We ran GGA-PBE on NiPtTi2Si4 (Pm, #6) (+1% biaxial strain parallel to (010), zero out-of-plane strain) and found that its average nearest-neighbor distance ⟨d_NN⟩ is 2.471 Å, its d_min(Si–first shell) is 2.400 Å and its maximum distance from Si to its first-shell neighbors is 2.959 Å.

We ran GGA-PBEsol on HgSrCl3 (R3c, #161) and found that its lowest Γ-point phonon frequency excluding acoustic modes (imaginary reported as negative) is -180.3 1/cm.

When Ga2TeSe (R3m, #160) is calculated with r2SCAN+D3(BJ) (remark: without LO-TO splitting), the top zone-centre optical mode is 298 1/cm.

When a sheet of CuTe (biaxial strain ε_∥ = +0.5%) is calculated with PBE+D3 (remark: without LO-TO splitting), the top zone-centre optical mode is 196 1/cm.

When Zn6CdCaS8 (P-42m, #111) is calculated with SevenNet-0 (machine-learned potential), the G_Hill is 20.87 GPa, the Young's modulus (Voigt–Reuss–Hill average) is 56.36 GPa, the single-crystal elastic constant C11 is 81.97 GPa, the single-crystal elastic constant C12 is 53.57 GPa, the single-crystal elastic constant C13 is 53.24 GPa and the single-crystal elastic constant C33 is 81.05 GPa.

We ran EAM (force field) on NiAuPtFe (Pmmm, #47) (remark: not the ground state; without LO-TO splitting) and found that its top zone-centre optical mode is 221 1/cm.

When PtMg2 (Fm-3m) is calculated with GGA-PBEsol (remark: without LO-TO splitting), the top zone-centre optical mode is 280 1/cm.

When Zn6S3SeTe2 (P3m1, #156) (under biaxial strain of -0.8% in the (0001) plane) is calculated with Stillinger-Weber (force field), the strain energy is 1.924 meV/atom and the average in-plane stress (tensile positive) is -1.665 GPa.